Calculated properties

the B-on-Si defect in atomic layer 5 (site 8, next to 4 Si atoms) of the Si/amorphous Ti0.50Si0.50 junction, wide sample 1 was studied in a tunnelling model on HSE06 with spin–orbit coupling, where its common logarithm of the specific contact resistance ρ_c in Ω·cm² equals -8.81.

In for Si in plane 3 (site 2, with 4 Si as neighbours) at a contact of amorphous Ti0.50Si0.50 on Si, sample 10 was studied in a tunnelling model on r2SCAN (VASP, relaxed, spin orbit: False), where its common logarithm of the specific contact resistance ρ_c in Ω·cm² equals -9.03.